First-principles data

| Formula | Symmetry | Case | Method | Remark | Principal ¹⁷O hyperfine value (smallest in size) [MHz] | Principal ¹⁷O hyperfine value (middle in size) [MHz] | Principal ¹⁷O hyperfine value (largest in size) [MHz] | Core-polarization part of the isotropic ¹⁷O hyperfine coupling [MHz] |
|---|---|---|---|---|---|---|---|---|
| ferroelectric orthorhombic hafnia | - | substitutional Sc impurity at the Hf site neighboring a substitutional Mg impurity at the Hf site, charge 0, spin 1/2, about C1 symmetry, nucleus: O with 2 Hf at 2.05 to 2.07 Å and 1 Sc at 2.16 Å, 2.67 Å from the atom with the most spin | DFT-HSE06 | a lower, rearranged state exists; the electron may be partly the host's own | 0.96 | 1.19 | -23.9 | 6.89 |
| m-zirconium dioxide | - | interstitial H atom neighboring a substitutional Ta impurity at the Zr site, charge +1, spin 1/2, about C1 symmetry, nucleus: O with 1 Ta at 2.09 Å and 3 Zr at 2.17 to 2.28 Å, 2.09 Å from the atom with the most spin | DFT-HSE06 | this charge is never the stable one | 5.86 | 7.85 | -15.1 | 4.04 |
| alpha-aluminum oxide | R-3c | interstitial Ta atom, charge +2, spin 1/2, about Ci symmetry, nucleus: O with 4 Al at 1.88 to 2.21 Å and 1 Ta at 2.08 Å, 2.08 Å from the atom with the most spin, mean of 2 alike | DFT-HSE06 | this charge is never the stable one | -4.71 | 6.04 | 7.30 | 0.98 |
| rock-salt magnesium oxide | - | substitutional Fe impurity at the Mg site, charge -1, spin 3/2, about D2h symmetry, nucleus: O with 5 Mg at 2.01 to 2.09 Å and 1 Fe at 2.22 Å, 2.22 Å from the atom with the most spin, mean of 2 alike | DFT-HSE06 | - | -7.88 | -9.97 | -13.1 | 0.84 |